Calculated properties

[diffusion Monte Carlo on cohesion (with LDA's fixed nodes)] orthorhombic SnCdSe2 [Pnma]: DMC cohesive energy = 2.93 eV/atom
[diffusion Monte Carlo on cohesion (with LDA's fixed nodes)] rhombohedral MgPb2CaO6 [R3]: DMC cohesive energy = 4.51 eV/atom
[diffusion Monte Carlo on cohesion (with LDA's fixed nodes)] monoclinic RbCuO4H4 [C2/m]: DMC cohesive energy = 3.42 eV/atom